Al<sub>2</sub>Mo<sub>5</sub>Ti [No. 115], neutral Ti antisite on the Al site, 32 atoms per supercell, pure elements as reference
functional: PET-OMat-S (machine-learned potential)
defect formation enthalpy ΔH<sub>f</sub>: 0.93 eV